DFT results

Formula  Symmetry  Case  Method  Remark  Result  experiment
baddeleyite-type TiO₂  -  Na substituting for Ti, 1 of 8 replaced  DD-RSH-CAM  doubtful  calculated largest energy gap near the Fermi level 2.502 eV  undoped TiO2 (phase not stated): band gap = 3.3 eV
Ag₃In₂GaSe₆  C2, #5  Pb substituting for In (site 1 of 3), 1 of 4 replaced  r²SCAN  doubtful  total spin moment per cell 0.389 μB; largest atomic spin magnetic moment 0.058 μB  -
SnGeO4  Pmmm  (001) surface, 9.8 Å film  SCAN  -  electron affinity (EA) 5.6 eV  -
TaW₃(010)  Immm, #71  d_slab = 6.7 Å  GGA-PBEsol  -  calculated energy gap 0.0 eV  -